Calculated properties

1. amorphous InGaZnO4, Ga atom (bonded to 5 O; 2.31 Å from the defect) at interstitial H (charge -1; as a hydroxyl; nearest metals Zn at 2.3 Å, Ga at 2.3 Å, Ga at 2.5 Å, Ga at 2.6 Å and Zn at 2.9 Å): HSE06 on r²SCAN geometries (remark: such values missed their lab check; a learned potential made the glass; it may ionize in a larger cell; metals trap two of the electrons, and in HSE06 such forms are almost never as stable as charge +1) ⁷¹Ga NMR quadrupolar coupling parameter C_Q -22.6 MHz